{"compound": "La5Ge3", "space_group": "P63/mcm", "system": "(10-10) surface, ending in LaGe over La and, on the other side, ending in La over La and Ge", "method": "DFT-r2SCAN", "avg. surface energy γs [J/m^2]": 0.89, "mean direction-averaged surface stress (tensile positive) [N/m]": 1.0}
{"compound": "MnGa4", "space_group": "Im-3m", "system": "(100) surface, ending in 4 Ga over Mn and, on the other side, ending in Mn over 4 Ga", "method": "DFT-r2SCAN", "avg. surface energy γs [J/m^2]": 1.30, "mean direction-averaged surface stress (tensile positive) [N/m]": 0.2}
{"compound": "hexagonal LaZn5", "space_group": "P6/mmm", "system": "(10-10)-oriented surface, outermost layer half a plane of Zn, subsurface 2 Zn and, on the other side, outermost layer half a plane of Zn, subsurface LaZn", "method": "DFT-r2SCAN", "avg. surface energy γs [J/m^2]": 1.20, "mean direction-averaged surface stress (tensile positive) [N/m]": 1.0}
{"compound": "CuSn2As3", "space_group": "Cc", "system": "(001) surface, ending in As over 2 As and, on the other side, ending in Cu over 2 Sn", "method": "r²SCAN+rVV10", "avg. surface energy γs [J/m^2]": 0.79, "mean direction-averaged surface stress (tensile positive) [N/m]": 0.6}